Calculated properties

According to AM05, a neutral Ca-on-Bi antisite (Ca_Bi) (next to 6 Bi, 4 Ca and 2 In) in Ca2InBi5 (space group I4/mmm, No. 139) (periodic cell with 32 atoms) has an electronic DOS in a window of about ±0.4 eV centered on the Fermi energy of 0.522 states/eV per atom.
At the DFT (PBEsol) level, MgMoPd6 (space group P4/mmm, No. 123) shows an electronic DOS in a window of about ±0.4 eV centered on the Fermi energy of 0.593 states/eV per atom.
At the r2SCAN+D3(BJ)-ATM+SOC level, a Hg atom occupying a Ga lattice site (Hg_Ga) in CaZn3Ga (space group I4mm, No. 107) (site fraction 1/5) (remark: doubtful: it includes the strain energy of another functional's geometry) shows a ΔE_sub of 0.18 eV.
According to AM05, the (001) surface of Ag3Te2 (space group P-421m) (10.2 Å film) has an electronic DOS in a window of about ±0.2 eV centered on the Fermi energy of 0.607 states/eV per atom.